SrIn4 (C2/m); DFT (r2SCAN); spin polarisation of the current, negative for the minority spin 0.0 %
Mg3PoSe2 (#36); r²SCAN+rVV10; energy of formation -1.2 eV/atom
MnCl3 (C2/c); hybrid DFT (HSE06); band gap by HSE06 0.76 eV
Ti2Tc (P4/mmm); DFT (r2SCAN); density 6.85 g/cm³; energy above competing phases 43 meV/atom; cohesive energy 5.57 eV/atom; states at Fermi level 1.07 per eV per atom
Cr2RbSbTe2 (#187); r²SCAN+rVV10; density 5.71 g/cm³; energy above competing phases 14 meV/atom; cohesive energy 3.25 eV/atom; states at Fermi level 0.18 per eV per atom
Sc2Pt2Sn (P4/mbm); the RPA on formation and cohesion (on PBEsol's orbitals) (remark: from white Sn); formation energy by the RPA -1.13 eV per atom
Be5Rh4 (#162); DFT (r2SCAN); energy of formation -0.6 eV/atom
Ta2EuKO6 (#225); DFT (r2SCAN); net moment 0.7 μB/atom